[HSE06] PbCd4Te2Se3 in Cm: volume = 33 Å³/atom
[r2SCAN] infinite-layer SrCuO2 in P4/mmm, No. 123: volume = 13 Å³/atom
[PET-OMAD-S (machine-learned potential)] Cd4SnS5 in I4/mmm, No. 139, at 2 GPa: volume = 20 Å³/atom
[PBEsol+SOC] InAlSb2 in P-4m2, No. 115, biaxial ε∥ = -1%, (001) plane: volume = 32 Å³/atom
[PET-OMat-S (machine-learned potential)] PdRh3Co6 in Amm2, No. 38: volume = 12 Å³/atom
[rVV10] GeBiTe2Se in C2: volume = 33 Å³/atom
[SevenNet-0+D3(BJ) (machine-learned potential)] YAsO3 in R3m, No. 160: volume = 18 Å³/atom
[OFR2] Y3Si in Pm-3m, No. 221: volume = 25 Å³/atom
[HSE06] SrAgAl2Si in Imm2, No. 44: volume = 21 Å³/atom
[PBEsol] In4AlPAs4 in Imm2, No. 44, at 3 GPa: volume = 25 Å³/atom
[r²SCAN+SOC] SnCSi in Imm2, +2.4% biaxial strain in the (001) plane: volume = 18 Å³/atom
[SevenNet-0 (machine-learned potential)] CdSiF6 in R-3, No. 148, biaxial ε∥ = -1%, (10-10) plane: volume = 13 Å³/atom